{"formula": "orthorhombic Ga4AlSb5 (gallium aluminum antimonide)", "sg": "F222, #22", "case": "Se substitutional on Sb (site 3 of 3), site fraction 1/15", "xc": "r2SCAN", "density of states within about 0.4 eV of the Fermi level [states/eV per atom]": 0.363}
{"formula": "Co2AuSe4", "sg": "I41/amd", "case": "neutral B interstitial, 28-atom cell", "xc": "HSEsol", "density of states within about 0.4 eV of the Fermi level [states/eV per atom]": 0.186}
{"formula": "tetragonal Ti4VGa3 intermetallic", "sg": "I4/mcm, #140", "xc": "PBEsol", "density of states within about 0.4 eV of the Fermi level [states/eV per atom]": 1.058, "spin polarisation near the Fermi level [%]": -3.90, "shear modulus (Hill average) [GPa]": 70.36, "Young's modulus (Hill average) [GPa]": 180.2, "elastic constant C11 [GPa]": 258.2, "elastic constant C12 [GPa]": 91.84}
{"formula": "Ta2NbRu", "sg": "Fm-3m", "case": "neutral Nb vacancy, 32-atom cell", "xc": "MVS", "density of states within about 0.4 eV of the Fermi level [states/eV per atom]": 0.654}
{"formula": "hexagonal Zr4InN3 (zirconium indium nitride)", "sg": "P6_3/mmc, #194", "case": "neutral N vacancy (site 1 of 2), 48 atoms/cell", "xc": "LDA", "density of states within about 0.4 eV of the Fermi level [states/eV per atom]": 0.334}
{"formula": "orthorhombic LaFeO3 (lanthanum iron oxide)", "sg": "Imma, #74", "case": "neutral antisite Fe on the La sublattice, 40 atoms/cell", "xc": "BEEF-vdW", "density of states within about 0.4 eV of the Fermi level [states/eV per atom]": 0.598, "spin polarisation near the Fermi level [%]": -51.45, "net spin moment of the cell [μB]": 35.77, "largest spin moment on one atom [μB]": 3.850}
{"formula": "orthorhombic TaTe5 (tantalum telluride)", "sg": "Cmcm, #63", "case": "neutral antisite Ta on the Te sublattice (2-fold site), 36 atoms/cell", "xc": "r2SCAN+D3(BJ)", "density of states within about 0.4 eV of the Fermi level [states/eV per atom]": 0.396}
{"formula": "tetragonal TiTaCo2Al4 intermetallic", "sg": "P4mm, #99", "xc": "HSE06", "density of states within about 0.4 eV of the Fermi level [states/eV per atom]": 0.412}